| Formula | Symmetry | Method | Modulus of rigidity (G) [GPa] | Elastic modulus (E) [GPa] |
|---|---|---|---|---|
| NiFeV4O12 | P2/m | DFT-r2SCAN | 39 | 95 |
| HgHf4N3 | P63/mmc | DFT-r2SCAN | 105 | 269 |
| ZrTi2Ga5 | P4/mbm | r2SCAN+rVV10 | 78 | 193 |
| CuAuSn | I4/mmm | DFT-r2SCAN | 34 | 92 |